Relaxed structures from a DFT study of Cu(CH3N(CH3)CH2C(CH3)O) adsorbed on Al/Cu-terminated θ-CuAl2(101)

They can include metastable forms and reference structures, such as a clean host or a free molecule. Learned potentials proposed many of the starting structures, and made any amorphous part.

A slab (Al48C5Cu25H11NO), relaxed in rev-vdW-DF2 with the first 30 atoms held:
91
Lattice="12.0884 0 0 -3.0221 11.6434 0 0 0 25" pbc="T T F"
Al 3.979 2.763 6
Al 10.023 2.763 6
Al 0.957 6.644 6
Al 7.001 6.644 6
Al -2.065 10.525 6
Al 3.979 10.525 6
Cu 0 1.254 6.348
Cu 6.044 1.254 6.348
Cu 3.022 5.135 6.348
Cu 9.066 5.135 6.348
Cu 0 9.016 6.348
Cu 6.044 9.016 6.348
Al 0.957 3.626 6.696
Al 7.001 3.626 6.696
Al 3.979 7.507 6.696
Al 10.023 7.507 6.696
Al 0.957 11.388 6.696
Al 7.001 11.388 6.696
Al 2.065 1.235 7.896
Al 8.11 1.235 7.896
Al -0.957 5.116 7.896
Al 5.088 5.116 7.896
Al 2.065 8.997 7.896
Al 8.11 8.997 7.896
Cu 3.022 3.607 8.244
Cu 9.066 3.607 8.244
Cu 0 7.488 8.244
Cu 6.044 7.488 8.244
Cu 3.022 11.369 8.244
Cu 9.066 11.369 8.244
Al 5.09 2.088 8.591
Al 11.115 2.085 8.59
Al 2.051 5.962 8.631
Al 8.081 5.959 8.601
Al -0.98 9.833 8.583
Al 5.071 9.847 8.584
Al 0.936 3.565 9.741
Al 3.994 7.473 9.742
Al 0.95 11.333 9.73
Al 7.015 11.323 9.734
Al 7.041 3.569 9.78
Al 10.036 7.436 9.757
Cu 3.002 2.04 10.118
Cu 9.075 2.033 10.135
Cu 2.988 9.818 10.118
Cu 9.049 9.79 10.128
Cu -0.028 5.918 10.171
Cu 6.062 5.925 10.211
Al 4.043 4.41 10.391
Al 0.955 0.502 10.494
Al 7.049 0.456 10.464
Al 0.927 8.287 10.489
Al 9.855 4.431 10.606
Al 7.024 8.192 10.558
Al 5.044 1.901 11.608
Al 11.079 2.014 11.648
Al 5.031 9.739 11.644
Al -1.012 9.776 11.658
Al 1.981 5.943 11.759
Cu 3.012 0.429 12.011
Cu 9.118 0.372 12.014
Cu 6.037 4.125 12.009
Cu -0.045 4.317 12.029
Cu 9.11 8.208 12.033
Cu 2.959 8.253 11.997
Al 7.942 5.926 12.069
Al 7.725 2.362 12.338
Al 1.657 2.567 12.289
Al 4.737 6.643 12.292
Al 1.667 10.34 12.328
Al 7.778 10.32 12.298
Al -1.389 6.409 12.368
Cu 3.593 4.245 12.76
O 6.917 5.436 13.528
C 5.826 6.279 13.998
H 7.058 8.076 13.972
H 5.974 3.205 14.637
C 6.401 7.527 14.663
H 4.473 2.251 14.837
N 4.195 4.354 14.756
H 5.606 8.216 14.99
C 5 3.167 15.138
C 4.967 5.602 15.071
H 2.302 5.174 15.27
H 2.422 3.399 15.413
H 4.231 6.363 15.373
H 7.012 7.247 15.543
C 2.955 4.346 15.574
H 5.596 5.382 15.96
H 5.157 3.157 16.233
H 3.204 4.444 16.647

A slab (Al48C5Cu25H11NO), relaxed in rev-vdW-DF2 with the first 30 atoms held:
91
Lattice="12.0884 0 0 -3.0221 11.6434 0 0 0 25" pbc="T T F"
Al 3.979 2.763 6
Al 10.023 2.763 6
Al 0.957 6.644 6
Al 7.001 6.644 6
Al -2.065 10.525 6
Al 3.979 10.525 6
Cu 0 1.254 6.348
Cu 6.044 1.254 6.348
Cu 3.022 5.135 6.348
Cu 9.066 5.135 6.348
Cu 0 9.016 6.348
Cu 6.044 9.016 6.348
Al 0.957 3.626 6.696
Al 7.001 3.626 6.696
Al 3.979 7.507 6.696
Al 10.023 7.507 6.696
Al 0.957 11.388 6.696
Al 7.001 11.388 6.696
Al 2.065 1.235 7.896
Al 8.11 1.235 7.896
Al -0.957 5.116 7.896
Al 5.088 5.116 7.896
Al 2.065 8.997 7.896
Al 8.11 8.997 7.896
Cu 3.022 3.607 8.244
Cu 9.066 3.607 8.244
Cu 0 7.488 8.244
Cu 6.044 7.488 8.244
Cu 3.022 11.369 8.244
Cu 9.066 11.369 8.244
Al 5.091 2.096 8.602
Al 11.109 2.075 8.58
Al 2.066 5.955 8.624
Al 8.073 5.956 8.59
Al -0.969 9.845 8.591
Al 5.073 9.854 8.591
Al 0.942 3.557 9.73
Al 10.036 7.44 9.746
Al 7.013 3.585 9.844
Al 3.996 7.472 9.755
Al 0.975 11.343 9.758
Al 7.022 11.318 9.77
Cu 9.057 2.024 10.132
Cu 3.006 2.052 10.15
Cu 2.999 9.808 10.125
Cu 9.055 9.799 10.145
Cu 0.007 5.919 10.154
Cu 6.029 5.95 10.211
Al 4.087 4.417 10.38
Al 0.96 0.478 10.489
Al 7.027 0.46 10.498
Al 10.041 4.359 10.495
Al 0.945 8.27 10.496
Al 6.996 8.27 10.511
Al 5.077 2.001 11.622
Al 8.108 5.891 11.561
Al 11.043 1.988 11.668
Al 2.042 5.886 11.707
Al 4.998 9.735 11.703
Al -1.012 9.752 11.673
Cu 3.045 0.417 12.017
Cu 9.095 0.381 12.042
Cu -0.01 4.311 12.032
Cu 2.988 8.204 11.993
Cu 9.094 8.185 12.028
Cu 6.144 4.33 12.225
Al 1.543 2.446 12.285
Al 7.733 2.43 12.339
Al -1.33 6.425 12.335
Al 1.66 10.28 12.34
Al 4.772 6.599 12.388
Al 7.696 10.239 12.362
Cu 3.544 3.973 12.667
O 5.339 6.43 14.035
C 6.005 5.176 14.152
H 7.969 6.121 14.228
N 3.793 3.968 14.733
C 7.366 5.4 14.801
H 3.953 1.853 14.875
H 7.942 4.467 14.899
H 5.747 3.246 15.043
H 1.891 4.853 15.029
H 3.265 6.011 14.976
C 5.229 4.216 15.055
H 2.325 2.512 15.193
C 3.4 2.677 15.346
C 2.934 5.029 15.327
H 7.221 5.839 15.808
H 5.266 4.605 16.098
H 3.609 2.693 16.431
H 3.01 4.995 16.429

A slab (Al48C5Cu25H11NO), relaxed in rev-vdW-DF2 with the first 30 atoms held:
91
Lattice="12.0884 0 0 -3.0221 11.6434 0 0 0 25" pbc="T T F"
Al 3.979 2.763 6
Al 10.023 2.763 6
Al 0.957 6.644 6
Al 7.001 6.644 6
Al -2.065 10.525 6
Al 3.979 10.525 6
Cu 0 1.254 6.348
Cu 6.044 1.254 6.348
Cu 3.022 5.135 6.348
Cu 9.066 5.135 6.348
Cu 0 9.016 6.348
Cu 6.044 9.016 6.348
Al 0.957 3.626 6.696
Al 7.001 3.626 6.696
Al 3.979 7.507 6.696
Al 10.023 7.507 6.696
Al 0.957 11.388 6.696
Al 7.001 11.388 6.696
Al 2.065 1.235 7.896
Al 8.11 1.235 7.896
Al -0.957 5.116 7.896
Al 5.088 5.116 7.896
Al 2.065 8.997 7.896
Al 8.11 8.997 7.896
Cu 3.022 3.607 8.244
Cu 9.066 3.607 8.244
Cu 0 7.488 8.244
Cu 6.044 7.488 8.244
Cu 3.022 11.369 8.244
Cu 9.066 11.369 8.244
Al 5.074 2.084 8.579
Al 11.109 2.083 8.592
Al 2.047 5.964 8.624
Al 8.07 5.953 8.612
Al -0.956 9.844 8.579
Al 5.071 9.841 8.603
Al 7.027 3.541 9.744
Al 3.974 7.466 9.741
Al 0.958 11.343 9.737
Al 7.011 11.322 9.723
Al 0.95 3.565 9.76
Al 10.027 7.448 9.754
Cu 9.064 2.037 10.142
Cu 3.007 2.062 10.148
Cu 2.987 9.807 10.123
Cu 9.077 9.795 10.085
Cu -0.055 5.913 10.161
Cu 6.043 5.919 10.227
Al 7.063 0.443 10.449
Al 0.967 0.522 10.469
Al 3.998 4.403 10.535
Al 7.051 8.238 10.465
Al 0.917 8.282 10.481
Al 9.825 4.432 10.642
Al 5.069 1.873 11.572
Al 11.068 1.999 11.644
Al 2.021 5.915 11.675
Al -0.998 9.801 11.654
Al 4.943 9.764 11.74
Cu 3.015 0.449 12.031
Cu 9.114 0.352 12.007
Cu 6.12 4.101 11.961
Cu -0.024 4.31 12.029
Cu 2.908 8.235 12.01
Cu 9.132 8.262 12.047
Al 7.914 6.019 12.104
Al 8.062 10.598 12.238
Al 1.647 2.542 12.344
Al -1.376 6.427 12.344
Al 4.805 6.772 12.31
Al 1.672 10.352 12.338
Al 7.695 2.293 12.395
Cu 6.77 8.546 12.871
O 6.956 5.463 13.567
H 4.642 4.033 13.828
C 5.667 5.969 14.014
C 4.848 4.808 14.586
N 6.675 8.159 14.893
H 3.872 5.16 14.958
H 8.424 6.963 14.987
C 5.795 6.985 15.147
H 8.703 8.718 15.164
H 5.14 9.594 15.175
H 5.395 4.324 15.416
H 4.78 7.362 15.351
C 8.034 7.888 15.425
H 6.799 10.212 15.395
C 6.134 9.357 15.577
H 6.151 6.481 16.071
H 7.989 7.779 16.524
H 6.06 9.179 16.666

A slab (Al48C5Cu25H11NO), relaxed in rev-vdW-DF2 with the first 30 atoms held:
91
Lattice="12.0884 0 0 -3.0221 11.6434 0 0 0 25" pbc="T T F"
Al 3.979 2.763 6
Al 10.023 2.763 6
Al 0.957 6.644 6
Al 7.001 6.644 6
Al -2.065 10.525 6
Al 3.979 10.525 6
Cu 0 1.254 6.348
Cu 6.044 1.254 6.348
Cu 3.022 5.135 6.348
Cu 9.066 5.135 6.348
Cu 0 9.016 6.348
Cu 6.044 9.016 6.348
Al 0.957 3.626 6.696
Al 7.001 3.626 6.696
Al 3.979 7.507 6.696
Al 10.023 7.507 6.696
Al 0.957 11.388 6.696
Al 7.001 11.388 6.696
Al 2.065 1.235 7.896
Al 8.11 1.235 7.896
Al -0.957 5.116 7.896
Al 5.088 5.116 7.896
Al 2.065 8.997 7.896
Al 8.11 8.997 7.896
Cu 3.022 3.607 8.244
Cu 9.066 3.607 8.244
Cu 0 7.488 8.244
Cu 6.044 7.488 8.244
Cu 3.022 11.369 8.244
Cu 9.066 11.369 8.244
Al 5.103 2.109 8.597
Al 11.087 2.071 8.599
Al 2.047 5.957 8.584
Al 8.092 5.969 8.568
Al 5.059 9.83 8.577
Al -0.973 9.853 8.584
Al 0.933 3.563 9.725
Al 3.979 7.442 9.744
Al 10.043 7.452 9.738
Al 0.979 11.322 9.748
Al 7.018 11.306 9.731
Al 7.028 3.614 9.848
Cu 2.977 2.041 10.121
Cu 6.034 5.944 10.148
Cu 3.003 9.776 10.148
Cu 9.059 9.802 10.138
Cu 9.031 2.052 10.211
Cu 0.021 5.918 10.155
Al 4.065 4.418 10.367
Al 7.034 0.408 10.508
Al 0.942 0.491 10.502
Al 10.033 4.383 10.496
Al 0.959 8.24 10.512
Al 6.999 8.283 10.489
Al 5.041 2.002 11.487
Al 8.115 5.95 11.525
Al 11.067 1.991 11.682
Al -1.015 9.744 11.661
Al 5.025 9.704 11.691
Al 2.019 5.826 11.768
Cu 9.121 0.341 11.971
Cu 3.029 0.405 11.988
Cu -0.036 4.309 12.032
Cu 3.005 8.164 12.044
Cu 9.095 8.198 12.024
Cu 6.179 4.432 12.155
Al 1.616 2.527 12.287
Al -1.321 6.45 12.316
Al 4.71 6.465 12.304
Al 1.632 10.243 12.336
Al 7.603 2.317 12.381
Al 7.716 10.24 12.361
Cu 3.717 3.975 12.729
O 7.265 2.631 14.079
C 6.77 3.981 14.093
H 8.808 4.747 14.06
H 5.128 1.62 14.473
C 7.881 4.877 14.64
H 7.612 5.946 14.625
N 4.259 3.539 14.72
H 3.357 1.619 14.757
C 4.311 2.09 15.031
C 5.579 4.16 15.039
H 5.406 5.243 15.129
H 2.259 3.68 15.395
H 3.143 5.232 15.35
C 3.227 4.162 15.584
H 8.114 4.584 15.682
H 5.885 3.78 16.04
H 4.495 1.946 16.112
H 3.49 4.039 16.651

A slab (Al48C5Cu25H11NO), relaxed in rev-vdW-DF2 with the first 30 atoms held:
91
Lattice="12.0884 0 0 -3.0221 11.6434 0 0 0 25" pbc="T T F"
Al 3.979 2.763 6
Al 10.023 2.763 6
Al 0.957 6.644 6
Al 7.001 6.644 6
Al -2.065 10.525 6
Al 3.979 10.525 6
Cu 0 1.254 6.348
Cu 6.044 1.254 6.348
Cu 3.022 5.135 6.348
Cu 9.066 5.135 6.348
Cu 0 9.016 6.348
Cu 6.044 9.016 6.348
Al 0.957 3.626 6.696
Al 7.001 3.626 6.696
Al 3.979 7.507 6.696
Al 10.023 7.507 6.696
Al 0.957 11.388 6.696
Al 7.001 11.388 6.696
Al 2.065 1.235 7.896
Al 8.11 1.235 7.896
Al -0.957 5.116 7.896
Al 5.088 5.116 7.896
Al 2.065 8.997 7.896
Al 8.11 8.997 7.896
Cu 3.022 3.607 8.244
Cu 9.066 3.607 8.244
Cu 0 7.488 8.244
Cu 6.044 7.488 8.244
Cu 3.022 11.369 8.244
Cu 9.066 11.369 8.244
Al 5.103 2.105 8.598
Al 11.113 2.077 8.588
Al 8.063 5.939 8.606
Al 2.054 5.966 8.596
Al -0.958 9.852 8.585
Al 5.085 9.851 8.586
Al 3.991 7.449 9.741
Al 10.022 7.452 9.739
Al 0.96 3.562 9.756
Al 0.989 11.332 9.758
Al 7.02 11.309 9.779
Al 7.01 3.607 9.884
Cu 3.008 2.044 10.142
Cu 9.048 2.034 10.133
Cu -0.048 5.919 10.126
Cu 3.043 9.788 10.141
Cu 9.083 9.836 10.134
Cu 6.038 5.932 10.277
Al 7.141 8.235 10.344
Al 7.036 0.439 10.462
Al 0.961 0.509 10.484
Al 4.053 4.342 10.533
Al 0.937 8.295 10.466
Al 9.944 4.403 10.582
Al 1.984 5.905 11.55
Al 5.049 1.926 11.604
Al 11.054 1.992 11.639
Al -0.978 9.804 11.648
Al 4.98 9.724 11.823
Al 8.083 5.956 11.853
Cu 3.043 0.432 12.033
Cu 9.094 0.373 12.027
Cu 0.01 4.304 12.018
Cu 2.971 8.188 11.992
Cu 9.171 8.271 12.025
Al 7.643 2.333 12.303
Al 1.577 2.44 12.333
Cu 6.011 4.226 12.28
Al -1.279 6.467 12.321
Al 1.69 10.308 12.344
Al 7.698 10.249 12.38
Al 4.508 6.327 12.473
Cu 6.545 7.977 12.668
O 7.388 6.294 13.527
C 6.643 5.159 14.064
H 4.015 3.824 14.153
H 2.481 4.743 14.247
H 8.527 4.059 14.259
N 4.244 5.901 14.51
C 3.486 4.635 14.675
H 2.519 7.082 14.842
C 7.651 4.335 14.867
C 5.622 5.711 15.055
H 4.067 7.929 15.1
C 3.536 6.979 15.243
H 7.196 3.411 15.255
H 5.991 6.697 15.389
H 3.404 4.389 15.749
H 8.029 4.93 15.724
H 5.545 5.061 15.944
H 3.488 6.735 16.317
